With r²SCAN, we obtain for F1 N8 Ta5 [C2/m, monoclinic] (partner: Cu(001)) an adhesion work on the Cu(001) surface (r2SCAN meta-GGA) of 0.17 J m⁻², a wetting ratio W_ad/2γ with Cu(001) (r²SCAN) of 0.05 and a r2SCAN interface energy with Cu(001) of 1.97 J m⁻².
With r²SCAN, we obtain for Pd3P [Pnma] (partner: Cu(001)) an adhesion work on the Cu(001) surface (r2SCAN meta-GGA) of 2.33 J m⁻², a wetting ratio W_ad/2γ with Cu(001) (r²SCAN) of 0.67 and a r2SCAN interface energy with Cu(001) of 0.78 J m⁻².